Calculated properties

Compound & Space group & System & Method & Remark & Result \\
\hline
chlorine-passivated germanium (001) surface with 2×1 periodicity & - & reaction Ge2H6(g) + Cl* → GeH3* + GeH3Cl(g) (exchange with a surface group; the two bonds swap partners) at a surface Sn atom next to Ge, A = 2.56 nm² per surface cell & ωB97M-V//r2SCAN+rVV10 with a CCSD(T) cluster correction & not checked against measurements & adsorption energy before reaction (negative if bound) -0.42 eV \\
nonpolar o-phase (Pbcn) HfO$_2$ (011) film with 3 layers of metal ions and vacuum on both sides & - & 4.9 x 5.7 x 5.2 Å reference cell for hkl, uncovered surfaces & one-shot HSE06 on r2SCAN+rVV10 orbitals and geometries & not checked against measurements; it may have no barrier to the lower form; only metastable; the k-mesh can miss a band edge & electron affinity (from the bulk band edge, face with the higher vacuum level) 1.29 eV; electron affinity (from the bulk band edge, face with the lower vacuum level) 1.15 eV \\
Os2Al3 & I4/mmm & free-standing 0.63 nm diameter [100] nanowire, 7 atoms per repeat, as Al4Os3 & r2SCAN & this method missed its lab check on elements' work functions; magnetic here, unlike the bulk, perhaps spuriously & work function 4.06 eV \\
reaction of WHF$_5$ with H$_2$ to form WH$_2$F$_4$ and HF in the gas phase & - & - & ωB97X-D3(BJ) & - & activation entropy at 298 K and 1 bar (from separated reactants, singlet path) -128.0 J/(mol K); zero-point contribution to the activation enthalpy (from separated reactants, singlet path) 15.8 kJ/mol \\
amorphous InGaZnO$_4$ quenched at 3 K/ps & - & O atom (bonded to 1 In, 1 Ga and 2 Zn; 3.13 Å from the defect) at an O vacancy (charge 0; the missing O was bonded to 2 In and 1 Ga; nearest metals In at 1.4 Å, In at 2.3 Å, Ga at 2.4 Å, In at 3.1 Å and Zn at 3.2 Å) & r2SCAN & not checked against measurements; a learned potential made the glass; with the core hole its sign may differ & initial-state O 1s binding-energy shift (relative to its element's mean in the defect-free film) -0.03 eV; initial-state O 1s binding-energy shift (relative to the same atom without the defect) 0.09 eV \\
diamond cubic Si & Fd-3m & S on Si's site next to interstitial F, charge 0, C1 but nearly Cs symmetry & RPBE at r2SCAN's lattice & - & bond length F-Si (at the defect, 64-site cell, one k-point) 1.650 Å; mean distance from S to 3 Si neighbours (for the defect's S, 64-site cell, one k-point) 2.320 Å \\
hydrolysis of the Si-Si bond in SiH(SiH$_3$)$_2$-SiH$_3$ (a cluster model of silicon) in aqueous solution & - & extra explicit H2O: 2, medium: pure water, mechanism: direct with no adduct & r2SCAN-D4/SMD//B3LYP-D4 & this method missed its lab check; the change with temperature is unreliable & log10 of the Eyring rate per bond in s⁻¹ (80 °C, in pure water) -10.0; log10 of the Eyring rate per bond in s⁻¹ (160 °C, in pure water) -7.2 \\
In-Ga-Zn oxide (amorphous, 1:3:2 metal atomic ratio) & - & O atom (neighbours Ga at 1.83 Å (which has 4 O), Zn at 1.97 Å (4 O), In at 2.20 Å (6 O)), quenched sample no. 8, free of defects, convolved with a 1 eV broadening function, energies calibrated on the observed peak of ZnO & r2SCAN with a full core hole & not checked against measurements; a learned potential made the glass & peak cross-section of the O K-edge absorption (1st of 3 peaks) 1.04 Mb; peak cross-section of the O K-edge absorption (2nd of 3 peaks) 0.79 Mb; peak cross-section of the O K-edge absorption (3rd of 3 peaks) 0.48 Mb \\
clean bixbyite In$_2$O$_3$(111) & - & band of the Hf-O stretch of O bonded to Hf and two In (one mode per cell) at the reacting site after the step HfCl4 → HfCl3* + Cl*, in-plane cell area of 1.8 nm² & r2SCAN+rVV10 & not checked against measurements; the product may have lower forms & infrared intensity (per cell, field normal to the surface) 130 km/mol \\
a-In-Ga-O (cation ratio In:Ga = 1:5) & - & O atom (bonded to 1 In and 3 Ga; 2.67 Å from the defect) at an O vacancy with one H 3.2 Å away (charge -1; as H on metal; the missing O was bonded to 3 Ga; the metals nearest to the vacant site are Ga at 1.6 Å, In at 1.8 Å, Ga at 2.1 Å, Ga at 3.1 Å and Ga at 3.4 Å) & LAK on r2SCAN geometries & such values missed their lab check; a learned potential made the glass; metals trap two of the electrons, and in HSE06 such forms are almost never as stable as charge +1 & quadrupole coupling C_Q of ¹⁷O 2.12 MHz \\
amorphous In-Ga-Zn oxide (In:Ga:Zn = 1:2:1) & - & Ga atom (bonded to 5 O; 3.93 Å from the defect) at an O vacancy holding one H (charge -1; as H on metal; the missing O was bonded to 2 In and 1 Ga; nearest metals Zn at 1.6 Å, Ga at 1.7 Å, In at 2.3 Å, In at 2.5 Å and In at 3.7 Å) & HSE06 on r2SCAN geometries & such values missed their lab check; a learned potential made the glass; metals trap two of the electrons, and in HSE06 such forms are almost never as stable as charge +1; the sign means little, as η is near 1 & quadrupole coupling C_Q of ⁷¹Ga 18.6 MHz \\
pristine Ir(111) & - & C atom (in C4H10AlO; bonded to 3 H and C; one of 2 alike) of the adsorbed product of the step AlMe2(OiPr) → AlMe(OiPr)* + Me*, adsorbed at an areal density of 0.98/nm² & PBEsol ΔSCF on r2SCAN+rVV10 geometries & not checked against measurements; the product may have lower forms & core-level C 1s binding-energy shift (relative to C bonded to 3 H and C in gaseous AlMe2(OiPr), after adding the adsorbate-free surface's work function) -0.53 eV \\
the transition state of the gas-phase protolysis IrCl3 + (CH3)3CNH2 → Ir((CH3)3CNH)Cl2 + HCl & - & singlet path & ωB97X-D3(BJ) & - & Ir-Cl distance (breaking bond) 2.43 Å; Ir-Cl Mayer bond order (breaking bond) 0.43; H-N distance (breaking bond) 1.99 Å; H-N Mayer bond order (breaking bond) 0.08; Ir-N distance (forming bond) 1.95 Å; Ir-N Mayer bond order (forming bond) 1.00 \\
Al$_2$SbAs & P$\bar{4}$m2, #115 & point defect O$_\text{i}$, alloy with an ordered atomic arrangement & r2SCAN+rVV10 with HSE06 band edges & a lower state may be missing & zero phonon line (hole capture at charge -2) 0.91 eV; relaxation energy (hole capture at charge -2) 0.25 eV; classical barrier to nonradiative capture (hole capture at charge -2) 0.42 eV \\
Ru(0001) surface with a monolayer of hydrogen adsorbed at fcc hollow sites & - & Al atom (bonded to 3 H and N, and to 3 Ru of the surface) of intact adsorbed AlH3(NMe3), adsorbed at an areal density of 0.99/nm² & r2SCAN ΔSCF on r2SCAN+rVV10 geometries & not checked against measurements & core-level Al 2p3/2 binding-energy shift (relative to Al bonded to 3 H and N in gaseous AlH3(NMe3), after adding the adsorbate-free surface's work function) -0.35 eV; initial-state part of the Al 2p3/2 shift (relative to Al bonded to 3 H and N in gaseous AlH3(NMe3), after adding the adsorbate-free surface's work function) 2.45 eV; final-state (screening) part of the Al 2p3/2 shift (relative to Al bonded to 3 H and N in gaseous AlH3(NMe3), after adding the adsorbate-free surface's work function) -2.80 eV \\
6L WS$_2$ with layer sequence AbA–BcB–CaC–BcB–CaC–BcB (bottom to top) & - & registry given bottom first, anions in caps & rev-vdW-DF2 & not checked against measurements & calculated band gap 1.05 eV \\
clean (001)-oriented C54 TiSi$_2$ surface & - & surface Ti atom (bonded to 8 Si, and to C of the adsorbate; 0.1 Å above the adsorbate-free surface's top heavy atom) beside intact adsorbed BMe3, adsorbed at an areal density of 0.64/nm² & r2SCAN ΔSCF on r2SCAN+rVV10 geometries & its lab check passed, but had no case like this; the thin slab distorts; the surface is metastable, as it has a lower form; its calibration, in a metal, may not carry over; a bond of the surface opens & core-level Ti 2p3/2 binding energy (from the Fermi level, calibrated to one measured line) 454.14 eV \\
HfO$_2$/SiO$_2$/Si$_{0.5}$Ge$_{0.5}$(001) (channel strained to Si) & - & mean line of the regular O atoms inside the amorphous SiO2 on the channel's lower face in a stack & PBEsol on HSE06 geometries & one small model of the interface; the alloy is an ordered stand-in & standard deviation over atoms of the initial-state O 1s shift 0.33 eV \\
Co(0001) with 1.2 F per nm² on its terrace & - & etch step *CoF + *F → CoF2(g) (the Co is an adatom, and takes F from the terrace), 0.84 nm² cell & r2SCAN+rVV10 & not checked against measurements; the product is barely a minimum & reverse barrier (from the adsorbed products) 0.02 eV \\
amorphous Al$_2$O$_3$ capped with amorphous ZrO$_2$ & - & O atom (bonded to 4 Zr at 2.18 to 2.44 Å; 4.6 Å from the defect's centre; 5.4 Å into the amorphous ZrO2 from the other interface) at an O vacancy (charge +1; spin moment 1 μB; 5.6 Å into the amorphous ZrO2 from the interface) in a stack & PBEsol ΔSCF on HSE06 geometries & atoms' shifts narrowly missed their lab check; one small model of the interface; includes a wider rearrangement of the stack & initial-state part of the O 1s shift (relative to the same atom without the defect) 0.10 eV; final-state (screening) part of the O 1s shift (relative to the same atom without the defect) -0.01 eV \\
5-atom Zn cluster on the bare, p(2×2)-reconstructed Ge(100) surface with buckled dimers & - & no chemical reaction with the support & rev-vdW-DF2 & the same calculation in r2SCAN+rVV10 missed its lab check & energy of the heaped or upright form less the flat-lying form 1.03 eV \\
CuCl (110) surface & - & ligand transfer Cl* + HI → I* + HCl, which hands I to a top Cu atom (originally bonded to 3 Cl), surface area of 1.60 nm² per cell & HSE06-D3(BJ)//r2SCAN+rVV10 & not checked against measurements; includes a rearrangement after desorption; the whole slab distorted, so it may not be the real surface & desorption energy of the gaseous product -0.43 eV \\
Sb_Zr substitutional defect in amorphous Ni$_{50}$Zr$_{50}$ & - & mean across local environments, one per site & PBEsol on r2SCAN geometries & the same calculation in r2SCAN missed its lab check; a learned potential made the glass; only 2 sites gave a value; sites were chosen for an easy hop of the host's atom & activation energy of the vacancy hop relative to Zr's own (barrier difference less binding) 0.10 eV \\
pristine GaSb(110) & - & etch step *Ga + *SbH2 + HBr(g) → *Ga-Br + SbH3(g) (HBr turning SbH2 into SbH3; once the site has reacted with 2 HBr), simulation cell of 1.58 nm² & r2SCAN+rVV10 & the saddle covers only a later part of the step & Ga-Br distance at the transition state (a bond that the reaction forms) 2.54 Å; Sb-H distance at the transition state (a bond that the reaction forms) 2.05 Å; Br-H distance at the transition state (a bond that the reaction breaks) 1.70 Å; Sb-Ga distance at the transition state (a bond that the reaction breaks, shorter of two) 2.72 Å; Sb-Ga distance at the transition state (a bond that the reaction breaks, longer of two) 3.14 Å; lower bound on the transition state's imaginary frequency 330 cm-1 \\
HfAu3 & Pmmn & with the a axis shorter than b & PBEsol + Boltzmann transport & the same calculation in r2SCAN missed its lab check & phonon-limited resistivity at 673 K (along a) 47.0 μΩ cm; phonon-limited resistivity at 673 K (along b) 30.9 μΩ cm; phonon-limited resistivity at 673 K (along c) 73.7 μΩ cm; phonon-limited resistivity at 673 K (averaged over directions) 44.6 μΩ cm \\
vapor-phase reaction of the amidinate Rh(Me-amd)(CO) with PH$_3$ yielding RhH(Me-amd)(PH$_2$)(CO) & - & Me-amd: N,N'-dimethylacetamidinate & ωB97X-D3(BJ) & the bond is only partly broken in the product & reaction entropy at 298 K and 1 bar -157.7 J/(mol K); zero-point contribution to the reaction enthalpy 6.5 kJ/mol \\
In$_2$O$_3$:Se (Ia-3, [Se] = 9.5×10²⁰ cm⁻³, 3.12% of In sites) & - & periodic neutral impurity centers of point group 1, first coordination shell of 6 O, pristine r2SCAN lattice vectors, non-SOC calculation & LAK on r2SCAN geometries & not checked against measurements; another form is close in energy, and other methods may prefer it & Fermi level above the conduction band edge 1.007 eV \\
O vacancy with 2 added F atoms near the amorphous Al$_2$O$_3$/amorphous SiO$_2$ interface & - & depth in a-Al$_2$O$_3$ = 0.6 Å, relative to interface 1 & HSE06 & one site in one model; a lower structure may be missing; not checked against measurements & binding energy (positive if bound) relative to 2 separate atoms of interstitial F 4.7 Å into the amorphous SiO2 (Fermi level at the VBM of amorphous Al2O3) 6.01 eV \\
CH$_3$CH$_2$OH* → CH$_3$CHOH* + H* on Mo(110) already carrying 4.5 × 10¹⁴ N(CH$_3$)$_2$/cm² & - & in-plane cell area 1.12 nm² & rev-vdW-DF2 & the layer rearranges into a higher form than its reference, and a lower one may exist & C-H distance in the transition state (breaking bond) 1.58 Å; magnitude of the transition state's imaginary frequency (rigid slab) 857 cm-1; net Bader charge on the adsorbate in the transition state -0.41 e; zero-point correction to the forward barrier -0.22 eV \\
a-Ga-Zn-O (cation ratio Ga:Zn = 2:1) & - & O atom (neighbours Ga at 1.90 Å (which has 4 O), Ga at 1.90 Å (4 O), Ga at 2.01 Å (5 O), Zn at 2.22 Å (5 O); 2.72 Å from the defect) at an O vacancy (charge +2; the missing O was bonded to 2 Ga and 1 Zn; nearest metals Zn at 2.4 Å, Ga at 2.5 Å, Ga at 2.8 Å, Ga at 2.9 Å and Zn at 3.3 Å), 1 eV smearing, energy calibration from the experimental ZnO peak position & r2SCAN with half a core hole & not checked against measurements; a learned potential made the glass & peak cross-section of the O K-edge absorption (1st of 3 peaks) 1.11 Mb; peak cross-section of the O K-edge absorption (2nd of 3 peaks) 1.00 Mb; peak cross-section of the O K-edge absorption (3rd of 3 peaks) 1.15 Mb \\
polar orthorhombic (Pca21) ZrO$_2$ with In on 6.25% of the cation sites and compensating vacancies on 1.56% of the O sites & - & (001)-oriented film at 0% epitaxial strain, biaxial, one Zr$_{30}$In$_2$O$_{63}$ special quasirandom structure, uniform switching through the Pbcm phase, oxygen ions passing through the cation planes & r2SCAN & not checked against measurements & switching barrier 157.1 meV per formula unit; energy of the reversed state relative to the start, with the dopants left in place 10.9 meV per formula unit; spontaneous polarization (half the charge switched along c) 68.4 μC/cm² \\
the reaction SiClF* → SiCl* + F* on Si-terminated HfSi(210) (axes b < c < a) & - & - & harmonic transition-state theory on RPBE//rev-vdW-DF2 & - & log10 of the forward rate constant in s⁻¹ (200 °C) 7.2; log10 of the forward rate constant in s⁻¹ (300 °C) 8.2; log10 of the forward rate constant in s⁻¹ (400 °C) 8.9; log10 of the backward rate constant in s⁻¹ (300 °C, per site at unit coverages) 6.2 \\